* Mo4SSe7 (P3m1): GLLB-SC m_e* 0.61 m_0
* nickeline (NiAs) (P63/mmc), -2.4% biaxial strain in the (0001) plane: DFT (r2SCAN) minimum optical phonon frequency ω_min at the Γ point (imaginary modes negative) 142.6 cm⁻¹
* AgAl (P-6m2), +2.4% biaxial strain in the (0001) plane: EAM (force field) (remark: doubtful: it relaxed to a cell whose proportions differ from the given one's by over 8%; without LO-TO splitting) highest-frequency Γ mode without LO–TO splitting 242 cm⁻¹
* In3AsSb2 (Imm2), at 2 GPa: PET-OMat-S (machine-learned potential) V/N 32.6 Å³/atom
* In5Au2Sb7 (R3m): MACE-MPA-0 (machine-learned potential) elastic stiffness constant C44 3.08 GPa, isotropic Poisson ratio (VRH) 0.405
* tetragonal perovskite lead titanium oxide, at 5 GPa: PBE0 calculated E_g^dir 3.699 eV
* TaNiGe2Si2 (C2), at 5 GPa: DFT (PBEsol) unit-cell parameter a 4.597 Å, unit-cell edge length b 8.262 Å, lattice parameter c 4.888 Å, ρ_calc 8.653 g/cm³, mean NN distance 2.564 Å, mean bond length between the Ta site and its 12 nearest neighbours 2.716 Å
* SnTiO3 (Amm2), at 10 GPa: DFT (PBEsol) V/N 11.6 Å³/atom